{"formula": "rock salt GaN with Fe on 8.33% of the cation sites", "case": "stress-free, one quasi-random Ga44Fe4N48 cell", "xc": "r2SCAN+rVV10", "remark": "an electronic state is unsure", "Q_Bader(Ga), mean [e]": 1.76, "Q_Bader(Fe), mean [e]": 1.62, "Q_Bader(N), mean [e]": -1.75}